DFT results

With rev-vdW-DF2, we obtain for CCHCC/Cu(111) a shortest interfacial C–Cu bond, adsorbate C to surface Cu of 1.92 angstrom, a length of the longest C-C bond within the adsorbed species of 1.42 angstrom and a d_C–H of the adsorbed species of 1.10 angstrom.